Computed values

Crystal, Symmetry, Method, Result, experiment
monoclinic Ba8Ti3SiS16, Cm, "r2SCAN with independent particles and HSE06's gap, at long wavelengths", long-wave birefringence by independent particles 0.011; long-wave refractive index by independent particles 2.22, -
trigonal Cs2K2HgS2, P3m1, r2SCAN with spin-orbit coupling, spin splitting at the conduction edge in r2SCAN 313 meV; share of the valence edge's spins on one axis in r2SCAN 99 %; spin splitting at the valence edge in r2SCAN 7 meV; linear coefficient of the valence edge's spin splitting in r2SCAN 0.07 eV Å; valley splitting of the valence edge in r2SCAN 0.000 meV, -
tetragonal LaY, P4/mmm, r2SCAN, theoretical band gap 0.00 eV, "LaY (phase not stated): band gap = 0 eV (a metal, no gap)"
alpha-P3N5, C2/c, r2SCAN, density 2.74 g/cm³; energy above competing phases -158 meV/atom; cohesive energy 4.68 eV/atom, "P3N5 (γ, Imm2): density = 3.65 g/cm³"